First-principles data

Formula; Space group; Theory; Result
At2Cl; C2; rVV10; "density 6.343 g/cm³; mean distance to the nearest neighbour 2.797 Å; lattice constant a 7.389 Å; lattice constant b 4.767 Å; lattice constant c 13.68 Å; β of the conventional cell 98.26 °"
Rb2TlKH4; Cmmm; HSE06; "density 3.584 g/cm³; mean distance to the nearest neighbour 2.876 Å; lattice constant a 8.172 Å; lattice constant b 11.53 Å; lattice constant c 4.114 Å; mean distance from the Tl site to its 6 nearest neighbours 2.887 Å"
In2Al2NSb3; P-4m2; r²SCAN; "density 5.187 g/cm³; mean distance to the nearest neighbour 2.517 Å; lattice constant a 4.237 Å; lattice constant c 11.82 Å; mean distance from the N site to its 4 nearest neighbours 2.325 Å"
ordered Hg0.6Mg0.4Se; R3m; r²SCAN; "density 6.146 g/cm³; mean distance to the nearest neighbour 2.624 Å; lattice constant a 4.313 Å; lattice constant c 52.60 Å; mean distance from the Mg site to its 4 nearest neighbours 2.598 Å"